formula & symmetry & case & observed & theory & remark & electron effective mass [m_e] \\
\hline
Zr3Ti2O10 & I4/mmm & at 4.5 GPa & - & GGA-PBE & doubtful & 2.16 \\
HfSn$_{3}$O$_{8}$ & C2/m, monoclinic & using the HfTi$_{3}$O$_{8}$ cell parameters & - & GGA-PBE & - & 0.33 \\
WO$_{2}$Br$_{2}$ & Pmma, orthorhombic & uniaxial strain ∥ [100]: +0.5% & - & rev-vdW-DF2 & doubtful & 0.37 \\
GeSc$_{4}$Te$_{7}$ & P$\bar{3}$m1, trigonal & - & - & rev-vdW-DF2 & - & 0.63 \\
LiMnO$_{2}$ & P2/c, monoclinic & - & - & GGA-PBE & doubtful: the differences between the cells may be largely numerical noise or rounding & 1.65 \\
In$_{2}$GaAlO$_{6}$ & Cm, monoclinic & under +2.25% shear between [100] and [010] & - & optB88-vdW & - & 0.20 \\
elpasolite Rb$_{2}$KInF$_{6}$ & - & - & - & mBJ & - & 0.81 \\
Cu$_{2}$InGaO$_{4}$ & P$\bar{3}$m1, trigonal & under biaxial strain of -1% in the (10$\bar{1}$0) plane & - & GGA-PBE & - & 0.46 \\
Al4TeSeS2 & - & sheet & - & DFT-LDA & - & 0.41 \\
WTe$_{2}$ & - & two-dimensional structure & - & GGA-PBEsol & - & 0.31 \\
portlandite CaH$_{2}$O$_{2}$ & - & under biaxial strain of +1.5% in the (0001) plane & - & rSCAN & - & 0.49 \\
gamma-Si$_{3}$N$_{4}$ & - & under biaxial strain of -1.5% in the (001) plane & Si3N4 (amorphous): electron mass = 0.5 m_e (film, approximate value) & GGA-PBEsol & - & 0.38 \\
SnPtS$_{4}$ & P3m1, trigonal & - & - & DFT-LDA & - & 0.53 \\
WO3 & Pm-3m & - & WO3 (P21/c): electron mass = 0.9 m_e (298 K, approximate value) & GGA-PBE & doubtful & 0.24 \\
BaAu2Se4 & I41/a & - & - & GGA-PBEsol & - & 0.92 \\
Zr$_{2}$Sn$_{2}$S$_{7}$Se & P3m1, trigonal & P = 2 GPa & - & GGA-PBE & doubtful: the gap is so narrow that the bands may be inverted & 0.60 \\